hydroxylated α-cristobalite SiO2(101) (single silanols, 4.9 OH/nm²), band of the O-H stretch of weakly hydrogen-bonded OH bonded to Si (the higher in wavenumber of 2 such; 2 modes per cell) at the reacting site before the step O-SiMe3* + ZrCl4 → O-ZrCl3* + SiMe3Cl (earlier: SiMe3(NMe2) binds at O-H and loses NMe2 as HNMe2), 1.6 nm² cell
functional: r²SCAN+rVV10
remark: such values missed their lab check in r2SCAN+rVV10; rough for a hydrogen-bonded group
band position with Morse anharmonic correction: 3556 cm^-1